Simulation summary

According to PET-OMat-S (machine-learned potential), Sc6HfZrCu4 [I4/mmm] has an isotropic shear modulus μ (Hill approximation) of 37.57 GPa, an aggregate Young's modulus Y (VRH) of 97.47 GPa, a highest Γ-point phonon frequency of the simulation cell of 239.2 cm-1, an enthalpy of mixing ΔH_mix from the P4/mmm end members Sc3HfCu2 and Sc3ZrCu2 of 1.645 meV atom⁻¹, a Poisson's ratio (Voigt–Reuss–Hill average) of 0.297 and a longitudinal wave velocity of the polycrystalline aggregate of 4.774 km/s. According to DFT (r2SCAN), ordered Cd0.5Hg0.5C2N2S2 [I-4] has a cell volume per atom of 20.5 Å³/atom. At the r2SCAN+rVV10 level, Mo2Te8TiW [Pmm2] (P = 1 GPa) shows a density of states within about 0.4 eV of the Fermi energy of 0.411 states/eV per atom. At the PET-OMat-S+D3(BJ) (machine-learned potential) level, BaCsSb [P4/nmm] shows a bulk modulus B of 15 GPa. According to MACE-MPA-0 (machine-learned potential), Sr3Sc2Au2O5Se2 [I4/mmm] has a cell volume per atom of 17.2 Å³/atom. At the SCAN level, RbY2TlTe4 [P-6m2] (remark: doubtful: it includes the strain energy of another functional's geometry) shows an E_f of -1.39 eV/atom. At the DFT-PBEsol level, BaY2O4 [Cmcm] (remark: doubtful) shows a directional harmonic mean hole mass ⟨1/mh*⟩⁻¹ of 2.574 mₑ. According to GW (G0W0 from HSE06), Al5As5GaSb [P3m1] (-4.5% isotropic strain within the (0001) plane) has a theoretical Eg (direct) of 1.439 eV.